According to DD-PBE0 on HSE06 geometries, C on Si's site next to Hf on Si's site in beta-Si3N4 in P63/m (charge +1, spin 1/2, about C1 symmetry, nucleus: Si with 4 N at 1.73 Å, 1.73 Å from the atom with the most spin) has a N↑ − N↓ in the atom's Voronoi cell of 0.008 electrons.

According to r²SCAN on HSE06 geometries, an Ag dopant on a Ti site (Ag_Ti) in tetragonal SrTiO₃ in I4/mcm (charge -2, spin 1/2, about Ci symmetry, nucleus: Ti with 6 O at 1.84 to 2.01 Å, 3.89 Å from the atom with the most spin, mean of 2 alike) (remark: some of the distortion may be the host's own) has a N↑ − N↓ in the atom's Voronoi cell of 0.023 electrons.

According to HSE06, La on Hf's site next to W on Hf's site in monoclinic HfO2 in P21/c (charge +2, spin 1/2, about C1 symmetry, nucleus: Hf with 7 O at 2.00 to 2.57 Å, 2.19 Å from the atom with the most spin) has a N↑ − N↓ in the atom's Voronoi cell of -0.015 electrons, an atomic s spin population ρs (PAW sphere) of -0.001 electrons, a p-orbital spin population in the atom's PAW sphere of -0.001 electrons and an atomic d spin population ρd (PAW sphere) of -0.014 electrons.

At the PBEsol on HSE06 geometries level, a P dopant on a Si site adjacent to a F dopant on an O site (P_Si–F_O) in hafnon (HfSiO₄) (charge +1, spin 1/2, about Cs symmetry, nucleus: F with 2 Hf at 2.08 to 2.22 Å and 1 O at 2.38 Å, part of the defect, 2.62 Å from the atom with the most spin) (remark: this charge is never the stable one) shows a N↑ − N↓ in the atom's Voronoi cell of 0.001 electrons.

At the HSE06 level, Co in an interstitial position adjacent to Zn on a lattice site (Coᵢ–Zn_Si) in Si (charge -1, spin 1, about C3v symmetry, nucleus: Si with 4 Si at 2.36 to 2.39 Å and 1 Co at 2.78 Å, 2.78 Å from the atom with the most spin, mean of 3 alike) shows a N↑ − N↓ in the atom's Voronoi cell of -0.006 electrons, an atomic s spin population ρs (PAW sphere) of 0.002 electrons, a p-orbital spin population in the atom's PAW sphere of -0.005 electrons and an atomic d spin population ρd (PAW sphere) of 0.002 electrons.

According to PBEsol on HSE06 geometries, interstitial Au in 4H-SiC in P63mc (4H polytype, charge 0, spin 1/2, about C1 symmetry, nucleus: Si with 2 C at 1.79 to 1.83 Å, 1 Au at 2.15 Å and 2 Si at 2.45 to 2.49 Å, with the most spin) (remark: this charge is never the stable one) has a N↑ − N↓ in the atom's Voronoi cell of 0.311 electrons.

According to HSE06, a Fe dopant on a Ga site adjacent to a F dopant on an O site (Fe_Ga–F_O) in β-Ga₂O₃ (charge +1, spin 5/2, on the O site with 3 Ga at a mean 1.91 Å and the Ga site with 6 O at a mean 2.00 Å, about C1 symmetry, nucleus: Fe with 5 O at 1.93 to 2.10 Å and 1 F at 2.19 Å, part of the defect and with the most spin) has a N↑ − N↓ in the atom's Voronoi cell of 4.308 electrons, an atomic s spin population ρs (PAW sphere) of 0.014 electrons, a p-orbital spin population in the atom's PAW sphere of 0.024 electrons and an atomic d spin population ρd (PAW sphere) of 4.230 electrons.

According to DD-PBE0 on HSE06 geometries, interstitial Au in α-Al2O3 in R-3c (charge 0, spin 1/2, about C1 symmetry, nucleus: Au with 3 O at 2.13 to 2.23 Å and 4 Al at 2.28 to 2.41 Å, part of the defect and with the most spin) (remark: this charge is never the stable one) has a N↑ − N↓ in the atom's Voronoi cell of 0.241 electrons.